Calculated properties

formula & symmetry & theory & calculated bandgap energy [eV] & measured \\
\hline
C$_{16}$H$_{16}$ClNO$_3$ & P2$_1$, #4 & DFT-HSE06 & 3.36 & - \\
Pd$_2$HfIn & Fm$\bar{3}$m, #225 & DFT-r2SCAN & 0.00 & band gap 0 eV (Heusler, a metal, no gap) \\
AcPa3O8 & R-3m & DFT-HSE06 & 0.00 & - \\
TiV$_2$Cr$_2$ & Cmcm, #63 & DFT-r2SCAN & 0.00 & - \\
Rb$_4$K$_2$In$_2$O$_5$ & C2/m, #12 & DFT-HSE06 & 2.56 & - \\
K2NiF4-type Rb$_2$CdCl$_4$ & - & DFT-HSE06 & 4.58 & - \\
C$_8$H$_{14}$Cl$_2$Cu$_2$N$_4$S$_2$ & P2$_1$/c, #14 & DFT-HSE06 & 2.59 & - \\
K$_5$AuPoO$_2$ & P4/mmm, #123 & r2SCAN+rVV10 & 1.32 & - \\
RbPb2YCl8 & P2/m & DFT-HSE06 & 4.38 & - \\
CsRbK$_2$H$_4$ & I4/mmm, #139 & r2SCAN+rVV10 & 2.64 & - \\
MgAg$_4$Al & Amm2, #38 & DFT-r2SCAN & 0.00 & - \\
CaTiIr2Si & I-4m2 & DFT-HSE06 & 0.00 & - \\
Cs3Mg2Br5Cl2 & I4/mmm & DFT-HSE06 & 4.63 & - \\
AsPO5 & C2/c & DFT-HSE06 & 4.80 & - \\
(NH$_4$)$_2$NaVF$_6$ & C2/m, #12 & r2SCAN+U & 1.78 & - \\
Ba$_8$SrIn$_4$N & I4/m, #87 & DFT-r2SCAN & 0.00 & - \\
NaZn$_5$ & P6/mmm, #191 & DFT-r2SCAN & 0.00 & - \\
NaMgIrH$_6$ & P$\bar{4}$3m, #215 & DFT-HSE06 & 4.83 & - \\
Ti2TaPt5 & Ibam & DFT-r2SCAN & 0.00 & - \\
Mn$_3$Fe$_2$Sn(PO$_4$)$_6$ & P1, #1 & DFT-HSE06 & 1.21 & - \\
Ba$_2$LaOsO$_6$ & Fm$\bar{3}$m, #225 & DFT-HSE06 & 1.95 & - \\
Sr$_2$Ni$_2$Zn$_3$ & C2/m, #12 & DFT-r2SCAN & 0.00 & - \\
Sr2PdO4 & I4/mmm & DFT-HSE06 & 0.00 & - \\
La$_6$SnO$_{12}$ & P$\bar{1}$, #2 & DFT-HSE06 & 0.22 & - \\
PbAl$_2$(SeO$_3$)$_4$ & P1, #1 & DFT-HSE06 & 5.26 & - \\
NiV$_3$(PO$_4$)$_6$ & P1, #1 & DFT-HSE06 & 1.89 & - \\
InGaF4 & Cmcm & DFT-HSE06 & 3.66 & - \\
Sr$_8$BiSb$_3$I$_4$ & R$\bar{3}$m, #166 & r2SCAN+rVV10 & 1.34 & - \\
Ag$_8$SiTe$_6$ & Pmn2$_1$, #31 & DFT-HSE06 & 1.19 & - \\
LaY$_3$S$_4$ & Pm$\bar{3}$m, #221 & DFT-r2SCAN & 0.00 & - \\
AgNiO(AsO$_4$) & P$\bar{1}$, #2 & r2SCAN+U & 0.48 & - \\
Ag$_2$GeF$_8$ & C2/m, #12 & DFT-HSE06 & 2.50 & - \\